DFT results

Task: estimate the DFT (PBEsol) result for Y4Pb5Ge (C2/m).
Answer: average volume per atom 27.3 Å³ per atom

Task: estimate the HSE06 hybrid DFT result for Ni2Cu4Al (R3m) (-1.6% (0001) biaxial strain).
Answer: computed VBM–CBM gap 0.00 eV

Q: What does r2SCAN meta-GGA give for Zr2SnB (R-3m)?
A: The average volume per atom is 19.4 Å³ per atom.

Q: What does HSE06 hybrid DFT give for V11Mn (Immm) (remark: doubtful: it relaxed to a cell whose proportions differ from the given one's by over 8%)?
A: The E_f is 0.06 eV/atom.

Q: What does HSE06@PBE give for a two-dimensional crystal of SnHgSe2 (remark: doubtful)?
A: The electron affinity is 4.38 eV.

Q: What does GW (G₀W₀@PBEsol) give for C18Br6 (Fdd2) (at p = 1.5 GPa)?
A: The computed VBM–CBM gap is 2.33 eV.

Q: What does DFT-LDA give for Ir3Co (C2/m) (120° spin-spiral state) (remark: doubtful)?
A: The ΔE with respect to the parallel-spin start is 12.31 meV per Co atom.

Q: What does PET-MAD-S 1.6 (machine-learned potential) give for Li2CaAg2As2 (R-3m)?
A: The E_f is -0.70 eV/atom.

Q: What does HSE06 hybrid DFT give for Chevrel-phase NpMo6Se8 (+1% (0001) biaxial strain)?
A: The magnetization M is 0.20 μB per atom.

Task: estimate the DFT (PBEsol) result for Ru3CoNiGa5 (P4mm) (at p = 8 GPa).
Answer: density of states within about 0.2 eV of the Fermi energy 0.572 states/eV per atom

Task: estimate the r2SCAN meta-GGA result for Sr2In6Ge (P-3m1).
Answer: average volume per atom 27.6 Å³ per atom

Task: estimate the DFT (PBEsol) result for MgZn2InGaO6 (Pm) (+1.5% biaxial strain in the (001) plane, other dimensions held).
Answer: electron band mass 0.18 m_0